InGaZnO4 (amorphous, low density, 4.75 g/cm³), 96 O atoms, quenched sample no. 5, free of defects by r2SCAN (remark: such values missed their lab check; a learned potential made the glass) -> mean size of the quadrupole coupling C_Q of ¹⁷O (over all) 3.96 MHz, mean size of the quadrupole coupling C_Q of ¹⁷O (over the 66 bonded to 3 metals) 4.65 MHz, mean size of the quadrupole coupling C_Q of ¹⁷O (over the 30 bonded to 4 metals) 2.44 MHz
adsorbed Ir(C2H5)F5 on Al/Ir-terminated IrAl(110) by RPBE//rev-vdW-DF2 (remark: the same calculation in rev-vdW-DF2 missed its lab check) -> formation energy (against Ir(s), CH4(g), HF(g) and H2(g)) 3.95 eV
elementary step AlI2* + CoCl2* → AlClI2* + CoCl* on Al/Co-terminated CoAl(110) by harmonic transition-state theory on RPBE//rev-vdW-DF2 (remark: an adsorbate has partly split; the program warned about an electronic state; close to its periodic image, so may depend on the cell's size; only an estimate, as no saddle converged; further bonds break past the saddle) -> log10 of the backward rate constant in s⁻¹ (300 °C, per site at unit coverages) 4.4
unsupported 5-cation-layer ZrO2 (111) slab cleaved from the monoclinic P21/c phase, H2O adsorbed on both faces, 6 per 49 Å² on each by r²SCAN+rVV10 (remark: not checked against measurements) -> surface stress along the cell's 7.33 Å edge (positive if tensile) -0.04 N/m, surface stress perpendicular to the cell's 7.33 Å edge (positive if tensile) -1.48 N/m, magnitude of the shear surface stress along the cell's 7.33 Å edge 1.10 N/m
amorphous Al2O3 with 7.2×10¹⁴ OH/cm², reaction O-H* + HfCl4 → O-HfCl3* + HCl at a full inhibitor layer of ethanol (bound by EtOH + OH* → C2H5O* + H2O; 5.4 per nm²), surface cell area 1.11 nm² by r²SCAN+rVV10 (remark: one patch of a glass that a learned potential made; the slab has a lower form) -> reacting H-Cl distance at the transition state 1.31 Å, reacting Hf-O distance at the transition state 2.27 Å, reacting O-H distance at the transition state 1.87 Å, reacting Hf-Cl distance at the transition state 2.80 Å
the reaction CH3I* → CH3* + I* on Al-terminated Al3Ta(110) by r²SCAN+rVV10//rev-vdW-DF2 (remark: the same calculation in rev-vdW-DF2 missed its lab check) -> activation barrier from the adsorbed reactant 0.65 eV, energy of the transition state relative to the gas-phase reactant 0.16 eV
silanol-terminated alpha-cristobalite SiO2 (101) surface, 4.9 OH nm⁻², all single silanols, etch step (*NH)2(*O)SiF + HF(g) + HF(g) → (*NH)(*O)SiF2···*NH2 + HF(g) (HF adding across the Si-N back bond, with a second HF as the proton's relay; NH in place of two of the site's O neighbours), 1.63 nm² supercell by RPBE//r²SCAN+rVV10 (remark: r2SCAN+rVV10 missed its lab check on barriers; a better way to the gas may need less; a higher saddle may lie on the way; the saddle covers only a later part of the step) -> overall barrier (largest rise from any state to a later one, desorption included) 0.51 eV
an O vacancy near the interface of amorphous Al2O3 on monolayer MoS2, 1.5 Å into the amorphous Al2O3 from interface 1, total charge 0, reaction: the O vacancy + H2 → 2 H on its cations by HSE06+D3(BJ) (remark: one path at one site in one model; an end point may not be fully relaxed; may include a change elsewhere in the stack; not checked against measurements) -> energy of the final state relative to the neutral site alone and H2 in the gas -0.80 eV